Al$_{2}$HfO$_{5}$ (Cmcm), temperature: 300, carriers: holes, doping: 19 / r²SCAN / input longitudinal modulus for the AMSET calculation: 291 GPa
Ag$_{2}$AuSn$_{5}$P$_{6}$ (I$\bar{4}$2m), temperature: 900, bands: hse06, carriers: electrons, doping: 19 / strained cells' stresses (r²SCAN) / input longitudinal modulus for the AMSET calculation: 102 GPa
AuAsTe (C2/c), temperature: 600, bands: hse06, carriers: electrons, doping: 19 / strained cells' stresses (r²SCAN+rVV10) / input longitudinal modulus for the AMSET calculation: 67 GPa
tetradymite-type Bi$_{2}$Te$_{2}$Se, temperature: 600, bands: hse06, carriers: holes, doping: 19 / strained cells' stresses (r²SCAN+rVV10) / input longitudinal modulus for the AMSET calculation: 54 GPa